We ran DFT-r2SCAN on Cd₂Ag₃ (#71) (-3% uniaxial strain along [001]) and found that its maximum first-shell Cd–neighbour separation r_max is 2.995 angstrom and its ⟨ε⊥⟩ is 1.143 %.

When ordered Mg₀.₅Cd₀.₂₅Zn₀.₂₅O (#8) (-0.5% biaxial strain in the (001) plane) is calculated with DFT-r2SCAN, the maximum first-shell Cd–neighbour separation r_max is 2.177 angstrom and the strain along the (001) plane normal is 0.540 %.

We ran DFT-r2SCAN on CdSiPBi (#24) (+1.2% uniaxial strain along [010]) and found that its maximum first-shell Cd–neighbour separation r_max is 2.854 angstrom and its ⟨ε⊥⟩ is -0.443 %.

When ordered Cd₀.₅Hg₀.₅Se (#8) (-0.75% biaxial strain in the (001) plane) is calculated with DFT-r2SCAN, the maximum first-shell Cd–neighbour separation r_max is 2.657 angstrom and the strain along the (001) plane normal is 0.930 %.

We ran DFT-r2SCAN on Cs₂CaCd₂S₄ (#12) (+2.4% uniaxial strain along [100]) and found that its maximum first-shell Cd–neighbour separation r_max is 2.688 angstrom and its ⟨ε⊥⟩ is -0.514 %.

We ran DFT-HSE06 on MgCd₂Se₃ (#36) (-2% biaxial strain in the (001) plane) and found that its maximum first-shell Cd–neighbour separation r_max is 2.654 angstrom and its strain along the (001) plane normal is 1.716 %.